First-principles data

compound; symmetry; case; functional; remark; result; lab value
Al4TeSe2S; -; 2D sheet, +6% biaxial strain in its plane; DFT (LDA); -; calculated electronic band gap 1.26 eV; -
RhCo; Cmmm; -; PET-OMat-S (machine-learned potential); without LO-TO splitting; highest phonon wavenumber at q = 0 (without LO–TO splitting) 246 cm-1; -
HfZrSi2; P2_1/c; +1.5% uniaxial strain along [001]; PET-MAD-S 1.6 (machine-learned potential); -; average volume per atom 17.4 Å³ per atom; -
Fe4SbAs; P4mm; -; r2SCAN+rVV10; -; "density of states N(E) averaged over approximately E_F ± 0.2 eV 0.711 states/eV per atom; spin polarization near E_F -43.23 %; largest on-site spin moment 2.777 μB"; -
Y4SiO8; C2/m; at 1.5 GPa; DFT-PBEsol; -; average volume per atom 13.3 Å³ per atom; -
Y2C2N4O; C2/c; +1% biaxial strain in the (001) plane, other dimensions held; HSE06@PBE; -; calculated electronic band gap 4.82 eV; -
GaBP2; P3m1; -; vdW-DF-C09; -; "hole effective mass (harmonic mean over directions) 0.322 m_e; Hill shear modulus 77.65 GPa; Hill-averaged Young's modulus 187.3 GPa; elastic constant C11 208.3 GPa; elastic constant C12 49.13 GPa"; -
cubic perovskite rubidium lead iodide; -; -; DFT-PBEsol; -; compression modulus 17 GPa; -
cubic lead titanate; Pm-3m; -; GW (G₀W₀@PBE); -; calculated electronic band gap 2.83 eV; -
zirconia; P4_2/nmc; +1.5% biaxial strain in the (001) plane; DFT-PBEsol; -; calculated smallest valence-to-conduction band gap at the same k-point 3.803 eV; ZrO2 (tetragonal, P42/nmc): smallest direct gap 5.87 eV (film, nanostructure, 5 nm layers in Al2O3 nanolaminate, Al2O3 absorption subtracted, optical transmission and reflection)
W4Mo3N7; P-6m2; +2.4% biaxial strain in the (11-20) plane; DFT-PBEsol; -; average volume per atom 10.4 Å³ per atom; -
trinickel silicide; Pm-3m; +1.2% biaxial strain in the (111) plane; DFT-PBE; -; softest optical mode frequency at q = 0 (negative if unstable) 172.0 cm-1; -
Co3NiAl4; R3; -1% uniaxial strain along [11-20]; DFT (LDA); -; density of states N(E) averaged over approximately E_F ± 0.2 eV 0.776 states/eV per atom; -
MgZnO2; P3m1; -2.25% uniaxial strain along [11-20]; DFT-PBE; -; mean strain normal to the load axis 0.768 %; -
Co2AgAu; P-6m2; +1.5% uniaxial strain along [1-100]; EAM (force field); -; average volume per atom 14.3 Å³ per atom; -
PtCu3Sn4; P2/m; -1% biaxial strain in the (010) plane; DFT-PBE; doubtful; "density of states N(E) averaged over approximately E_F ± 0.2 eV 0.349 states/eV per atom; energy relative to the unstrained structure 1.201 meV/atom"; -
CuAu-I-type Ga2AsSb; -; -0.5% uniaxial strain along [001]; DFT-PBE; -; mean strain normal to the load axis 0.151 %; -
Pt2Si3; P63/mmc; -; PET-MAD-S 1.6 (machine-learned potential); -; average volume per atom 15.9 Å³ per atom; -
Zn2SO; Cm; +4.5% shear strain between [001] and [100]; DFT-PBEsol; -; "hole effective mass (harmonic mean over directions) 0.451 m_e; energy relative to the unstrained structure 3.024 meV/atom; τ_shear 1.425 GPa"; -
RbScTi2O6; I-42m; -; MACE-MPA-0 (machine-learned potential); without LO-TO splitting; highest phonon wavenumber at q = 0 (without LO–TO splitting) 749 cm-1; -
TaNb7N8; Fmm2; -; MACE-MPA-0 (machine-learned potential); without LO-TO splitting; highest phonon wavenumber at q = 0 (without LO–TO splitting) 597 cm-1; -
Si3C; R3m; -; DFT-r2SCAN; -; average volume per atom 14.7 Å³ per atom; -
wurtzite magnesium telluride; -; +4.5% biaxial strain in the (10-10) plane; PET-OMAD-S+D3(BJ) (machine-learned potential); -; "energy relative to the unstrained structure 20.32 meV/atom; average in-plane stress (tensile positive) 2.264 GPa"; -
Pb2TiHfO6; Pmm2; -3% biaxial strain in the (001) plane, other dimensions held; optB88-vdW; -; calculated electronic band gap 2.48 eV; -
α-TiO; C2/m; -1% biaxial strain in the (001) plane; SevenNet-l3i5 (machine-learned potential); -; "energy relative to the unstrained structure 1.816 meV/atom; average in-plane stress (tensile positive) -2.679 GPa"; -
nickel monosilicide; F-43m; at 12 GPa; DFT-PBEsol; -; "length of lattice vector a 4.934 Å; crystal density 4.799 g cm⁻³; ⟨d_NN⟩ 2.136 Å; Ni-site bond length averaged over the 4 nearest neighbours 2.136 Å"; NiSi (orthorhombic, Pnma) at ambient pressure: density 5.97 g/cm³ (calculated from X-ray lattice constants)
Co3Ni2Si10; C2/m; -4.5% biaxial strain in the (001) plane, other dimensions held; DFT-PBEsol; -; "density of states N(E) averaged over approximately E_F ± 0.4 eV 0.177 states/eV per atom; energy relative to the unstrained structure 79.84 meV/atom; average in-plane stress (tensile positive) -25.10 GPa"; -
WTeMo2O12; Cm; -0.5% biaxial strain in the (001) plane; DFT-PBEsol; doubtful; hole effective mass (harmonic mean over directions) 1.552 m_e; -
Pt8GeSi7; Cm; +0.5% biaxial strain in the (010) plane; DFT-PBEsol; -; average volume per atom 15.3 Å³ per atom; -
Mg2Y; P6_3/mmc; -; DFT-PBEsol; -; calculated electronic band gap 0.00 eV; -
YSc2GaN4; P4/mmm; -; MACE-MPA-0 (machine-learned potential); -; average volume per atom 12.2 Å³ per atom; -
CdZnNb2O7; C2; -; HSE06@PBE; -; calculated smallest valence-to-conduction band gap at the same k-point 5.041 eV; -